compound  system  functional  clamped-ion term e33^(0) [C/m2]  internal-strain contribution to the piezoelectric constant e33 [C/m2]  clamped-ion elastic modulus C33 [GPa]
polar o-HfO₂ with 12.5% of the cations replaced by Sc and 3.12% of the O sites left vacant as compensation  (111)-oriented film, ε = -2% (biaxial), one Hf₂₈Sc₄O₆₂ special quasirandom structure, monodomain, x1 along the long cell axis, x3 along P referenced to fluorite  r2SCAN+rVV10  0.52  -1.47  468